Calculated properties

1. TaLaSr2Se6 (R-3, No. 148): r²SCAN+D3(BJ)-ATM wavenumber of the lowest-lying optical phonon at the Brillouin zone centre (negative if imaginary) 40.49 cm⁻¹
2. WHf2N3 (Immm, No. 71): PBEsol wavenumber of the lowest-lying optical phonon at the Brillouin zone centre (negative if imaginary) -81.08 cm⁻¹
3. KLa2NbO6 (C2/m), +2% biaxial strain in the (001) plane: PET-MAD-S 1.6 (machine-learned potential) wavenumber of the lowest-lying optical phonon at the Brillouin zone centre (negative if imaginary) 84.29 cm⁻¹
4. CrTiN (P4/nmm, No. 129): r2SCAN wavenumber of the lowest-lying optical phonon at the Brillouin zone centre (negative if imaginary) 197.2 cm⁻¹
5. Al3Ga2InP6 (Pmm2, No. 25): PET-OMAD-S (machine-learned potential) wavenumber of the lowest-lying optical phonon at the Brillouin zone centre (negative if imaginary) 61.52 cm⁻¹, mean phonon thermal conductivity κ_ph at a temperature of 300 K 22.20 W m-1 K-1, mean κ_lat of the monoisotopic crystal at T = 300 K 22.51 W m-1 K-1
6. Mg2Cd2S3Se (Pmm2, No. 25): WC wavenumber of the lowest-lying optical phonon at the Brillouin zone centre (negative if imaginary) 45.03 cm⁻¹
7. Ba2IrZnN (P4/mmm), -1% uniaxial strain along [110]: HSE06 wavenumber of the lowest-lying optical phonon at the Brillouin zone centre (negative if imaginary) 27.71 cm⁻¹
8. CuWSe4 (P2/c): PBEsol wavenumber of the lowest-lying optical phonon at the Brillouin zone centre (negative if imaginary) -65.20 cm⁻¹
9. Au2Nb3 (I4/mmm, No. 139), +3% uniaxial strain along [100], other dimensions held: PET-OMat-S (machine-learned potential) wavenumber of the lowest-lying optical phonon at the Brillouin zone centre (negative if imaginary) 75.29 cm⁻¹
10. Cd5S2Se3 (Imm2): r2SCAN wavenumber of the lowest-lying optical phonon at the Brillouin zone centre (negative if imaginary) 34.23 cm⁻¹
11. In3Al2As3Sb2 (R3m), +3% biaxial strain in the (10-10) plane, other dimensions held: r2SCAN wavenumber of the lowest-lying optical phonon at the Brillouin zone centre (negative if imaginary) 31.87 cm⁻¹
12. TiBe5 (P6/mmm, No. 191): PBEsol wavenumber of the lowest-lying optical phonon at the Brillouin zone centre (negative if imaginary) 286.9 cm⁻¹, phonon contribution to the basal-plane electrical resistivity at 300 K 27.46 uOhm cm, ρ_ph(300 K) along c 31.23 uOhm cm, electron-phonon coupling constant λ 0.340, 300 K electron mean free path 7.875 nm
13. CaLiAs (I4/mmm): WC wavenumber of the lowest-lying optical phonon at the Brillouin zone centre (negative if imaginary) 87.26 cm⁻¹
14. CrRbF6 (R-3, No. 148), -3.6% biaxial strain in the (0001) plane, other dimensions held: MACE-MPA-0 (machine-learned potential) wavenumber of the lowest-lying optical phonon at the Brillouin zone centre (negative if imaginary) 41.28 cm⁻¹
15. GaCo4Y (F-43m, No. 216), -1% uniaxial strain along [001]: PBEsol wavenumber of the lowest-lying optical phonon at the Brillouin zone centre (negative if imaginary) 108.4 cm⁻¹
16. ZnSrBaB2O6 (Cm, No. 8): PBEsol wavenumber of the lowest-lying optical phonon at the Brillouin zone centre (negative if imaginary) 92.00 cm⁻¹, ⟨ε_∞⟩ 3.586, long-wavelength refractive index n_∞ averaged over polarisation directions 1.894
17. NbZr2Te2 (I4/mmm, No. 139): r²SCAN+D3(BJ) wavenumber of the lowest-lying optical phonon at the Brillouin zone centre (negative if imaginary) 55.61 cm⁻¹
18. SnNa2GeBr6 (R3, No. 146): HSE06 (remark: doubtful: the cell's symmetry or starting geometry may have kept it from a lower structure) wavenumber of the lowest-lying optical phonon at the Brillouin zone centre (negative if imaginary) -48.32 cm⁻¹
19. IrRu5CrTi (Amm2, No. 38): PBEsol wavenumber of the lowest-lying optical phonon at the Brillouin zone centre (negative if imaginary) 110.5 cm⁻¹
20. CoRhFeSi (F-43m, No. 216), -1% uniaxial strain along [001]: r2SCAN wavenumber of the lowest-lying optical phonon at the Brillouin zone centre (negative if imaginary) 214.3 cm⁻¹
21. CuAu-type InCuS2: BEEF-vdW wavenumber of the lowest-lying optical phonon at the Brillouin zone centre (negative if imaginary) 63.80 cm⁻¹
22. Al2PbSi2O8 (P-3, No. 147): HSE06 wavenumber of the lowest-lying optical phonon at the Brillouin zone centre (negative if imaginary) 57.49 cm⁻¹
23. GaSeCl (P2_1/m, No. 11): HSE06+D3 wavenumber of the lowest-lying optical phonon at the Brillouin zone centre (negative if imaginary) 48.94 cm⁻¹
24. NiCu3 (Pmmm): r2SCAN wavenumber of the lowest-lying optical phonon at the Brillouin zone centre (negative if imaginary) 133.5 cm⁻¹